First-principles data

LAK gives Y₂VIr₂Rh (space group C2/m) (remark: doubtful: it includes the strain energy of another functional's geometry) an excess enthalpy over a mechanical mixture of R3̄m Y₂VIr₃ and R3̄m Y₂VRh₃ of -7.438 meV atom⁻¹.